Simulation summary

r2SCAN predicts that Zn2GaAl6 in C2/m has a dNN(Ga–Al) of 2.62 Å and a dNN(Zn–Al) of 2.67 Å.
r2SCAN gives Sr3Ce2PuN6 in C2/m a dNN(Pu–N) of 2.36 Å, a dNN(Ce–N) of 2.43 Å and a dNN(Sr–N) of 2.71 Å.
r²SCAN+rVV10 gives C22H18Cl2N2Pd in P-1 a dNN(H–C) of 1.08 Å, a dNN(N–C) of 1.34 Å, a nearest-neighbour spacing d(C–C) of 1.38 Å, a dNN(N–Pd) of 2.02 Å and a dNN(Pd–Cl) of 2.32 Å.
r2SCAN gives LaPd7Zn5 in Imm2 a dNN(Pd–Zn) of 2.55 Å, a nearest-neighbour spacing d(Zn–Zn) of 2.60 Å and a dNN(La–Pd) of 2.97 Å.
r2SCAN predicts that Pd2Au3In in Fddd has a nearest-neighbour spacing d(Au–Au) of 2.86 Å, a dNN(Pd–Au) of 2.87 Å and a dNN(Pd–In) of 2.87 Å.
r²SCAN+rVV10 gives Pb2SnAt6 in C2/m a dNN(Sn–At) of 3.27 Å and a dNN(Pb–At) of 3.31 Å.
r2SCAN predicts that La2PdGe in Amm2 has a dNN(Pd–Ge) of 2.84 Å, a dNN(La–Pd) of 3.13 Å and a dNN(La–Ge) of 3.14 Å.
r2SCAN gives ZrGa2Al in I-4m2 a dNN(Ga–Al) of 2.75 Å and a dNN(Zr–Ga) of 2.75 Å.
r²SCAN+rVV10 gives NaAm3I8 in R-3m a dNN(Am–I) of 3.17 Å and a dNN(Na–I) of 3.18 Å.
r²SCAN+rVV10 predicts that RaHCl3 in P21/c has a dNN(H–Cl) of 1.39 Å and a dNN(Ra–Cl) of 3.10 Å.
r²SCAN+rVV10 predicts that CsRb2Ge2Cl7 in C2/m has a dNN(Ge–Cl) of 2.40 Å, a dNN(Rb–Cl) of 3.21 Å and a dNN(Cs–Cl) of 3.72 Å.
r2SCAN gives K2TlBO3 in Pmmn a dNN(B–O) of 1.37 Å, a dNN(K–O) of 2.56 Å and a dNN(Tl–O) of 2.58 Å.
r2SCAN gives ScZrS in P4/nmm a dNN(Zr–S) of 2.60 Å and a dNN(Sc–S) of 2.65 Å.
r2SCAN predicts that Zr3O3N2 in Cmc21 has a dNN(Zr–N) of 2.05 Å and a dNN(Zr–O) of 2.05 Å.
r²SCAN+rVV10 gives Cs2PBr5 in I4mm a dNN(P–Br) of 2.26 Å and a dNN(Cs–Br) of 3.69 Å.
r2SCAN predicts that Cu3GeF8 in C222 has a dNN(Ge–F) of 1.79 Å and a dNN(Cu–F) of 1.94 Å.
r2SCAN gives Pd3Sn2Te2 in P21/c a dNN(Pd–Sn) of 2.63 Å and a dNN(Pd–Te) of 2.70 Å.
r2SCAN predicts that Cr3AlB4 in Pmmm has a nearest-neighbour spacing d(B–B) of 1.73 Å, a dNN(Cr–B) of 2.14 Å and a dNN(Al–B) of 2.23 Å.
r2SCAN gives RbTlPbF4 in I4mm a dNN(Tl–F) of 2.25 Å, a dNN(Pb–F) of 2.30 Å and a dNN(Rb–F) of 2.85 Å.
r2SCAN predicts that Ti5Nb2Co2Zn in P4/mbm has a dNN(Ti–Co) of 2.36 Å, a dNN(Ti–Zn) of 2.68 Å and a dNN(Nb–Co) of 2.85 Å.
r²SCAN+rVV10 predicts that AgF2 in Immm has a dNN(Ag–F) of 2.12 Å.
r2SCAN gives BaAg2Sn2 in P4/nmm a dNN(Ag–Sn) of 2.78 Å and a dNN(Ba–Sn) of 3.68 Å.
r2SCAN predicts that Rb4Tc6S13 in C2/c has a nearest-neighbour spacing d(S–S) of 2.09 Å, a dNN(Tc–S) of 2.37 Å and a dNN(Rb–S) of 3.20 Å.
r²SCAN+rVV10 predicts that Rb2KCu2Br7 in I4/mmm has a dNN(Cu–Br) of 2.53 Å, a dNN(Rb–Br) of 3.40 Å and a dNN(K–Br) of 3.50 Å.